compound	space group	case	functional	remark	result
Co1 Te2 Th3	Cmcm	-	r2SCAN	the magnetic order is undecided	net magnetic moment μ 0.0 Bohr magnetons per atom
Ta8Rh	R-3	(10-10) surface	the study of adsorption in HSE06+D4 (starting from r2SCAN's structures)	-	energy of adsorption of hydrogen from D4-corrected HSE06 -1.285 eV
2H-LiNbS2	P63/mmc	-	HSE06 with spin-orbit coupling	-	calculated E_gap 1.1 eV
Ga1 Ni3 Sn2	P6/mmm	-	RPBE	-	DFT-RPBE adsorption energy of atomic hydrogen minus that of CO 0.98 eV
Cu6 Si1 Zn3	P21/m	-	r2SCAN	-	heat of formation -0.1 eV atom⁻¹
Cu16 Hg7 Os1 S8 Si8 Te24	Cm	(111) surface plane	r2SCAN+rVV10	-	surface formation energy 0.5 J/m²
Cu16 H1 Mg8	Cm	no spin	r2SCAN	-	heat of formation -0.1 eV atom⁻¹
Ba1 In2 Te4	Cccm	-	the study of doping limits (r2SCAN+rVV10, against HSE06's band edges)	-	EF − EV at the p-type doping limit 0.32 eV; n-type doping limit below the conduction band minimum -0.40 eV; doping limit (lesser of n-type and p-type) -0.40 eV